Relaxed structures from a DFT study of Cd on Hf's site in HfZrO4 (P-1)

They can include metastable forms and reference structures, such as a clean host or a free molecule. Learned potentials proposed many of the starting structures, and made any amorphous part.

A periodic cell (CdHf11O48Zr12, charge +2), relaxed in DD-RSH-CAM with forces of up to 0.22 eV/Å left:
72
Lattice="-6.0065 5.1987 -5.2178 -6.0416 -5.2094 -5.2139 -3.3502 0.0228 10.493" pbc="T T T"
O -8.605 -0.773 -7.195
Zr -10.34 0.145 -6.568
Hf -7.409 -2.364 -6.302
Hf -7.418 2.792 -6.28
O -9.106 1.701 -6.022
O -6.27 -3.928 -5.259
O -10.979 -1.268 -5.267
O -6.254 1.332 -5.071
O -11.378 1.275 -4.984
O -8.206 -1.617 -4.5
O -8.126 3.542 -4.443
Hf -9.839 -2.803 -4.102
Hf -9.808 2.427 -4.091
Hf -4.734 2.409 -4.105
Cd -4.806 -2.589 -4.039
Zr -6.967 -0.19 -3.684
Zr -12.077 -0.167 -3.593
O -8.621 0.95 -3.335
O -10.555 -1.31 -2.671
O -5.291 3.919 -2.715
O -5.477 -1.164 -2.563
O -5.816 1.427 -2.466
O -5.683 -3.907 -2.403
O -10.922 1.377 -2.396
O -7.631 4.305 -1.856
O -7.788 -0.994 -1.848
O -2.564 -0.88 -1.847
O -12.887 -0.91 -1.74
Zr -9.339 0.225 -1.483
Zr -4.266 0.24 -1.488
Hf -6.48 2.832 -1.059
Hf -6.461 -2.348 -1.036
O -3.076 1.775 -0.785
O -8.133 1.707 -0.71
O -8.091 -3.577 -0.647
O -12.927 0.86 -0.422
O -10.014 -1.291 -0.058
O -4.907 -1.263 -0.052
O -10.404 1.272 0.195
O -5.364 1.282 0.167
O -12.941 0.435 0.733
O -12.367 -1.589 0.811
O -7.249 -1.649 0.791
O -7.242 3.584 0.85
Hf -8.91 -2.842 1.129
Hf -8.87 2.398 1.153
Zr -0.859 -0.172 1.513
Zr -10.908 -0.253 1.575
Zr -6.035 -0.21 1.565
O -7.71 0.916 1.92
O -2.512 1.001 1.868
O -7.686 -4.142 2.124
O -4.429 -1.295 2.535
O -9.631 3.865 2.533
O -9.544 -1.373 2.553
O -10.149 -3.856 2.698
O -10.043 1.331 2.795
O -4.873 1.362 2.759
O -6.782 -0.979 3.466
Zr -8.749 -5.071 3.675
Zr -3.279 0.273 3.715
Zr -8.438 0.255 3.809
Hf -5.392 -2.295 4.173
Hf -5.551 2.814 4.168
O -7.246 1.733 4.529
O -3.94 -1.232 5.112
O -9.282 -1.126 5.114
O -9.175 3.937 5.169
O -4.459 1.295 5.346
O -6.221 -1.823 5.988
Zr -5.239 -0.205 6.749
O -6.891 0.913 7.072

A periodic cell (CdHf11O48Zr12, charge +2), relaxed in DD-RSH-CAM with forces of up to 0.31 eV/Å left:
72
Lattice="-6.0065 5.1987 -5.2178 -6.0416 -5.2094 -5.2139 -3.3502 0.0228 10.493" pbc="T T T"
O -8.606 -0.765 -7.217
Zr -10.341 0.145 -6.57
Hf -7.397 -2.379 -6.314
Hf -7.424 2.804 -6.282
O -9.111 1.703 -6.035
O -6.283 -3.951 -5.257
O -10.967 -1.271 -5.271
O -6.297 1.3 -5.077
O -11.38 1.273 -4.979
O -8.204 -1.633 -4.514
O -8.118 3.531 -4.445
Hf -9.829 -2.812 -4.116
Hf -4.819 2.341 -4.091
Hf -9.81 2.418 -4.09
Cd -4.799 -2.581 -4.04
Zr -6.987 -0.223 -3.682
Zr -12.075 -0.187 -3.573
O -8.632 0.932 -3.342
O -10.539 -1.334 -2.685
O -5.303 3.888 -2.713
O -5.477 -1.177 -2.56
O -5.842 1.395 -2.469
O -5.699 -3.926 -2.402
O -10.919 1.362 -2.379
O -7.802 -1.011 -1.854
O -7.639 4.297 -1.868
O -12.887 -0.989 -1.761
O -2.566 -0.878 -1.839
Zr -14.681 0.12 -1.509
Zr -9.338 0.225 -1.476
Zr -4.265 0.233 -1.485
Hf -6.479 2.837 -1.064
Hf -6.463 -2.363 -1.041
O -3.071 1.769 -0.791
O -8.122 1.698 -0.713
O -8.1 -3.581 -0.646
O -12.935 1.162 -0.401
O -10.084 -1.269 -0.059
O -4.914 -1.272 -0.049
O -10.38 1.31 0.204
O -5.357 1.276 0.158
O -7.271 -1.638 0.772
O -12.898 0.582 0.751
O -7.237 3.6 0.802
O -12.378 -1.697 0.864
Hf -8.913 -2.845 1.134
Hf -8.849 2.425 1.153
Zr -0.851 -0.166 1.508
Zr -10.896 -0.171 1.59
Zr -6.035 -0.227 1.557
O -7.695 0.934 1.923
O -2.517 0.988 1.865
O -7.677 -4.149 2.118
O -9.557 -1.358 2.531
O -4.435 -1.312 2.536
O -9.618 3.882 2.55
O -10.109 -3.854 2.717
O -4.88 1.339 2.75
O -10.033 1.338 2.791
O -6.799 -1.003 3.437
Zr -3.273 0.256 3.714
Zr -8.426 0.238 3.806
Hf -5.548 2.769 4.101
Hf -5.408 -2.295 4.198
O -7.249 1.683 4.554
O -3.929 -1.223 5.118
O -9.279 -1.145 5.104
O -9.149 3.912 5.18
O -4.467 1.315 5.357
O -6.226 -1.73 5.992
Zr -5.212 -0.181 6.763
O -6.869 0.962 7.106

A periodic cell (CdHf11O48Zr12, charge +1, net moment 1 μB), relaxed in DD-RSH-CAM with forces of up to 0.11 eV/Å left:
72
Lattice="-6.0065 5.1987 -5.2178 -6.0416 -5.2094 -5.2139 -3.3502 0.0228 10.493" pbc="T T T"
O -8.631 -0.774 -7.201
Zr -10.365 0.128 -6.579
Hf -7.456 -2.373 -6.327
Hf -7.404 2.789 -6.339
O -9.098 1.651 -5.993
O -11.004 -1.301 -5.285
O -6.508 -4.018 -5.239
O -6.245 1.318 -5.092
O -11.396 1.245 -5.021
O -8.2 -1.678 -4.486
O -8.113 3.467 -4.458
Cd -4.988 -2.77 -4.207
Hf -9.846 -2.847 -4.111
Hf -9.812 2.379 -4.122
Zr -6.94 -0.209 -3.713
Zr -12.103 -0.254 -3.634
O -8.621 0.9 -3.362
O -10.518 -1.373 -2.706
O -5.428 -1.255 -2.655
O -5.324 3.875 -2.719
O -10.932 1.307 -2.456
O -5.808 1.37 -2.497
O -5.726 -3.966 -2.42
O -7.692 4.252 -1.85
O -7.729 -0.972 -1.846
O -12.836 -0.947 -1.803
O -2.49 -0.781 -1.768
Zr -9.339 0.185 -1.512
Zr -4.266 0.19 -1.526
Zr -14.511 0.218 -1.421
Hf -6.451 -2.393 -1.09
Hf -6.499 2.787 -1.09
O -3.158 1.819 -0.86
O -8.14 -3.557 -0.752
O -8.173 1.678 -0.742
O -10.012 -1.301 -0.1
O -4.898 -1.298 -0.102
O -10.46 1.231 0.153
O -5.377 1.237 0.153
O -7.212 -1.702 0.787
O -12.367 -1.617 0.812
O -7.267 3.513 0.781
Hf -8.879 -2.837 1.087
Hf -8.909 2.378 1.137
Zr -10.994 -0.287 1.518
Zr -0.919 -0.239 1.483
Zr -6.021 -0.229 1.559
O -2.609 0.892 1.834
O -7.74 -4.287 1.922
O -7.701 0.887 1.882
O -12.063 2.247 2.043
O -9.599 -1.369 2.482
O -4.483 -1.377 2.51
O -9.591 3.854 2.535
O -10.064 -3.838 2.731
O -9.981 1.299 2.776
O -4.915 1.312 2.774
O -6.787 -0.964 3.531
Zr -3.353 0.196 3.722
Zr -8.447 0.254 3.783
Hf -5.583 -2.503 4.112
Hf -5.573 2.818 4.156
O -7.253 1.717 4.505
O -7.212 -3.633 4.583
O -4.147 -1.277 5.148
O -9.318 -1.142 5.061
O -9.127 3.931 5.163
O -4.429 1.296 5.364
O -6.107 -2.008 6.38
Hf -8.043 2.423 6.356
Zr -5.051 -0.061 6.865
O -6.86 0.837 7.022

A periodic cell (CdHf11O48Zr12), relaxed in DD-RSH-CAM with forces of up to 0.44 eV/Å left:
72
Lattice="-6.0065 5.1987 -5.2178 -6.0416 -5.2094 -5.2139 -3.3502 0.0228 10.493" pbc="T T T"
O -8.559 -0.952 -7.044
Zr -10.255 0.196 -6.755
Hf -7.331 -2.416 -6.31
Hf -7.392 2.763 -6.296
O -9.058 1.675 -5.98
O -10.931 -1.295 -5.325
O -6.231 -4.032 -5.216
O -6.256 1.272 -5.082
O -11.342 1.254 -5.008
O -8.123 -1.731 -4.46
O -8.116 3.53 -4.463
Hf -9.798 -2.847 -4.135
Cd -4.705 -2.73 -4.05
Hf -9.775 2.378 -4.102
Zr -11.956 -0.254 -3.66
Zr -6.918 -0.268 -3.69
O -8.564 0.907 -3.343
O -10.505 -1.347 -2.73
O -5.341 3.838 -2.73
O -5.44 -1.262 -2.587
O -10.85 1.335 -2.452
O -5.787 1.355 -2.459
O -5.913 -3.963 -2.339
O -2.542 -0.95 -1.89
O -7.68 4.237 -1.86
O -7.776 -1.037 -1.845
O -12.831 -0.879 -1.791
Zr -14.653 0.069 -1.462
Zr -9.325 0.213 -1.48
Zr -4.245 0.182 -1.509
Hf -6.449 2.826 -1.08
Hf -6.468 -2.407 -1.033
O -3.002 1.657 -0.769
O -8.119 1.672 -0.714
O -8.1 -3.646 -0.532
O -10.056 -1.296 -0.102
O -4.911 -1.295 -0.069
O -10.485 1.281 0.14
O -5.34 1.269 0.143
O -12.351 -1.76 0.828
O -7.292 -1.621 0.774
O -7.242 3.607 0.803
Hf -9.023 -2.717 1.101
Hf -8.916 2.383 1.107
Zr -6.044 -0.197 1.537
Zr -0.855 -0.194 1.535
Zr -11.222 -0.206 1.573
O -12.89 0.778 1.859
O -7.709 0.959 1.873
O -2.534 0.951 1.896
O -7.492 -3.945 2.196
O -9.604 -1.316 2.524
O -4.449 -1.331 2.507
O -9.574 3.886 2.508
O -10.02 -3.877 2.682
O -10.043 1.365 2.769
O -4.873 1.355 2.752
O -6.746 -0.84 3.407
O -7.383 -3.455 3.556
Zr -8.488 0.231 3.748
Zr -3.294 0.245 3.731
Hf -5.485 -2.312 4.083
Hf -5.608 2.804 4.158
O -7.296 1.717 4.481
O -3.94 -1.255 5.082
O -9.222 -1.186 5.096
O -9.141 3.878 5.153
O -4.486 1.29 5.343
O -6.235 -1.724 5.88
Hf -8.04 2.377 6.372
Zr -5.197 -0.234 6.717
O -6.867 0.86 7.077

A periodic cell (CdHf11O48Zr12, charge -2), relaxed in DD-RSH-CAM with forces of up to 0.21 eV/Å left:
72
Lattice="-6.0065 5.1987 -5.2178 -6.0416 -5.2094 -5.2139 -3.3502 0.0228 10.493" pbc="T T T"
O -8.541 -0.924 -7.004
Zr -10.24 0.227 -6.738
Hf -7.343 -2.41 -6.273
Hf -7.338 2.836 -6.286
O -9.048 1.727 -5.981
O -10.946 -1.267 -5.321
O -6.374 -4.001 -5.175
O -6.25 1.313 -5.071
O -11.354 1.287 -5.032
O -8.133 -1.73 -4.392
O -8.086 3.511 -4.418
Hf -9.831 -2.822 -4.116
Hf -9.793 2.395 -4.099
Zr -12.058 -0.216 -3.67
Zr -6.919 -0.238 -3.677
O -8.602 0.904 -3.363
O -10.495 -1.348 -2.711
O -5.336 3.847 -2.723
O -5.427 -1.258 -2.608
O -10.904 1.339 -2.452
O -5.804 1.365 -2.468
O -5.909 -3.948 -2.352
O -12.797 -0.905 -1.794
O -7.726 -0.921 -1.796
O -2.527 -0.876 -1.809
O -7.659 4.292 -1.814
Zr -9.368 0.222 -1.479
Zr -4.25 0.207 -1.509
Zr -14.489 0.266 -1.457
Hf -6.468 -2.39 -1.07
Hf -6.46 2.831 -1.074
O -8.205 -3.474 -0.758
O -8.159 1.706 -0.752
O -3.072 1.739 -0.785
O -10.055 -1.273 -0.098
O -4.901 -1.268 -0.067
O -5.366 1.266 0.148
O -10.47 1.273 0.173
O -12.34 -1.745 0.84
O -7.229 -1.71 0.819
O -7.194 3.481 0.816
Hf -8.949 -2.807 1.12
Hf -8.927 2.408 1.118
Zr -0.855 -0.166 1.518
Zr -11.197 -0.211 1.593
Zr -6.042 -0.214 1.555
O -7.773 -4.342 1.803
O -2.613 0.889 1.834
O -12.861 0.778 1.92
O -7.737 0.908 1.853
O -9.589 -1.327 2.518
O -4.478 -1.34 2.523
O -9.579 3.875 2.539
O -10.041 -3.817 2.753
O -4.913 1.347 2.761
O -10.039 1.371 2.795
O -6.781 -0.862 3.43
Zr -3.322 0.225 3.727
Zr -8.495 0.241 3.754
Hf -5.598 -2.37 4.18
Hf -5.575 2.824 4.166
O -7.247 -3.506 4.324
O -7.285 1.723 4.48
O -3.916 -1.253 5.109
O -9.255 -1.142 5.109
O -9.097 3.948 5.158
O -4.47 1.281 5.367
O -6.175 -1.653 6.011
Cd -8.023 -2.727 6.386
Hf -8.034 2.408 6.37
Zr -5.129 -0.2 6.776
O -6.856 0.9 7.099

A periodic cell (CdHf11O48Zr12, charge -1, net moment 1 μB), relaxed in DD-RSH-CAM:
72
Lattice="-6.0065 5.1987 -5.2178 -6.0416 -5.2094 -5.2139 -3.3502 0.0228 10.493" pbc="T T T"
O -8.548 -0.925 -7.018
Zr -10.256 0.217 -6.745
Hf -7.346 -2.404 -6.285
Hf -7.372 2.794 -6.284
O -9.063 1.705 -5.977
O -10.947 -1.268 -5.319
O -6.274 -4.012 -5.194
O -6.256 1.292 -5.07
O -11.359 1.281 -5.019
O -8.128 -1.727 -4.41
O -8.101 3.517 -4.431
Hf -9.829 -2.814 -4.117
Hf -9.793 2.391 -4.098
Zr -6.926 -0.238 -3.673
Zr -12.05 -0.209 -3.647
O -8.604 0.907 -3.351
O -10.513 -1.327 -2.71
O -5.34 3.85 -2.726
O -5.436 -1.25 -2.59
O -5.802 1.367 -2.458
O -10.9 1.365 -2.438
O -5.91 -3.944 -2.346
O -12.828 -0.906 -1.77
O -7.742 -0.946 -1.801
O -2.541 -0.908 -1.836
O -7.661 4.286 -1.827
Zr -14.603 0.149 -1.492
Zr -9.362 0.218 -1.473
Zr -4.25 0.207 -1.497
Hf -6.457 2.835 -1.071
Hf -6.468 -2.386 -1.045
O -3.046 1.715 -0.77
O -8.172 -3.508 -0.694
O -8.151 1.703 -0.734
O -10.055 -1.275 -0.089
O -4.902 -1.269 -0.061
O -10.471 1.291 0.169
O -5.362 1.277 0.153
O -12.346 -1.754 0.849
O -7.242 -1.679 0.82
O -7.218 3.532 0.817
Hf -8.955 -2.791 1.142
Hf -8.91 2.389 1.127
Zr -0.856 -0.178 1.527
Zr -11.199 -0.213 1.586
Zr -6.038 -0.205 1.553
O -2.577 0.925 1.848
O -12.869 0.787 1.884
O -7.722 0.921 1.868
O -7.717 -4.239 1.952
O -9.588 -1.334 2.533
O -4.44 -1.314 2.522
O -9.59 3.878 2.532
O -10.078 -3.849 2.745
O -10.034 1.362 2.795
O -4.892 1.365 2.763
O -6.75 -0.863 3.427
Zr -3.298 0.261 3.722
Zr -8.484 0.231 3.761
Hf -5.468 -2.297 4.149
O -7.263 -3.47 4.188
Hf -5.585 2.825 4.175
O -7.284 1.712 4.491
O -9.238 -1.161 5.117
O -3.913 -1.237 5.11
O -9.129 3.907 5.152
O -4.468 1.283 5.371
O -6.205 -1.681 5.952
Cd -8.041 -2.701 6.431
Hf -8.041 2.398 6.374
Zr -5.172 -0.201 6.763
O -6.873 0.882 7.096
